Compound & Space group & System & Method & Remark & Result \\
\hline
sapphire (alumina) & - & pair made of nitrogen incorporated on the oxygen sublattice and carbon incorporated on the oxygen sublattice (NO–CO), charge-state-specific ground-state geometry & DD-r2SCAN & not checked against measurements & P_min (q = -1, E_F at VBM), lowest principal value of the elastic dipole tensor P_ij (P > 0 for expansion) -3.4 eV; elastic dipole tensor, middle principal component, q = -1, E_F at VBM, positive if the defect expands the lattice 19.5 eV; maximum eigenvalue of the elastic dipole tensor P_ij for q = -1 and E_F = E_VBM (positive = expansive) 23.8 eV \\
3C-gallium phosphide & - & vacant gallium site (VGa), net spin moment: 1 μB for charge -2, 0 μB for charge -3 & DFT (r2SCAN) & such values missed their lab check & E_rel (q = -2, from the q = -3 geometry) 0.14 eV; electron–phonon coupling strength (Huang–Rhys factor) in charge state -2, from the geometry of charge state -3 8.2; accepting-mode phonon energy ħΩ for charge state -2, along the -2/-3 configuration coordinate 15 meV; E_rel (q = -3, from the q = -2 geometry) 0.21 eV; electron–phonon coupling strength (Huang–Rhys factor) in charge state -3, from the geometry of charge state -2 11; accepting-mode phonon energy ħΩ for charge state -3, along the -2/-3 configuration coordinate 18 meV \\
ordered Hf0.5Zr0.5O2 & Pc & pair made of tungsten incorporated on the hafnium sublattice and strontium incorporated on the hafnium sublattice (WHf–SrHf), polar orthorhombic phase, Hf and Zr in alternate (001) planes, charge -2, spin 1, about C1 symmetry, nucleus: Hf with 7 O at 2.04 to 2.24 Å, 3.47 Å from the atom with the most spin & hybrid DFT (HSE06) & hardly checked against measurements for such a metal; the isotropic part lacks core polarization & ¹⁷⁷Hf HFC principal value A_ii (lowest in magnitude) 6.57 MHz; intermediate-magnitude principal value of the ¹⁷⁷Hf hyperfine tensor 6.99 MHz; ¹⁷⁷Hf A-tensor eigenvalue of largest magnitude 7.69 MHz \\
scandium and chlorine co-doped monoclinic ZrO2 (P21/c) with cation-site and anion-site dopant fractions of 6.25% and 3.12% respectively & - & fully relaxed, single Zr30Sc2O62Cl2 SQS & DFT (LDA) & not checked against measurements & short lattice constant of the pseudocubic cell 5.094 Å; intermediate edge length of the pseudocubic cell 5.205 Å; longest pseudocubic lattice parameter 5.221 Å \\
beta-Si3N4 & P63/m & C on N's site next to interstitial H, on the N site with 3 Si neighbours at a mean 1.74 Å, net spin 1 μB at charge -1 and 0 μB at charge -2, in a metastable form at charge -1 & DD-r2SCAN & one charge is never the lowest (negative U); the pair isn't bound at some charges; such values missed their lab check & E_rel (q = -1, from the q = -2 geometry) 1.50 eV; E_rel (q = -2, from the q = -1 geometry) 3.43 eV \\
N2(a) → 2 N(a) step on a Mo5Si3(110) slab with Si termination & - & - & r2SCAN+rVV10//rev-vdW-DF2 & the same calculation in rev-vdW-DF2 missed its lab check & intrinsic activation energy of the surface step, from the adsorbed reactant 1.35 eV; apparent activation barrier, referenced to the gas-phase reactant 0.84 eV \\
bare Si(111), with adatoms and rest atoms (2×2) & - & C atom (in CH3AlCl; bonded to 3 H and Al) of reacted AlMe2Cl (split into CH3AlCl (on Si) and CH3 (on Si)), coverage 0.65 per nm² & HSE06 ΔSCF on r2SCAN+rVV10 geometries & not checked against measurements; the real surface's full reconstruction is left out; other products may be lower & C 1s photoelectron binding-energy shift ΔE_b, taking C bonded to 3 H and Al in gaseous AlCl(CH3)2 as zero -1.45 eV \\
amorphous In-Ga-Zn oxide (In:Ga:Zn = 1:3:2) & - & Ga atom (bonded to 4 O; 3.58 Å from the defect) at interstitial H (charge -1; as a hydroxyl; nearest metals Zn at 2.7 Å, Ga at 2.7 Å, Ga at 2.9 Å, In at 2.9 Å and Ga at 3.2 Å) & HSE06 on r2SCAN geometries & such values missed their lab check; a learned potential made the glass; metals trap two of the electrons, and in HSE06 such forms are almost never as stable as charge +1 & C_Q (e²qQ/h) of ⁷¹Ga 24.4 MHz \\